DFT results

Calculations on IrRh₂Zn (I4/mmm) with r2SCAN yield a lattice constant a of 3.816 Å, a lattice parameter c of 7.559 Å, a ρ of 13.98 g/cm3, an average nearest-neighbour interatomic distance of 2.686 Å and a shortest interatomic distance of 2.686 Å. With r2SCAN, we obtain for Br on the O site (site 1 of 2) in Mg₂SiO₄ (P3̄m1) (1 of 24 replaced) a lattice constant a of 6.097 Å, a lattice parameter c of 4.942 Å, an average nearest-neighbor distance at the doped site of 2.156 Å and a relative change in volume per atom of 9.022 %.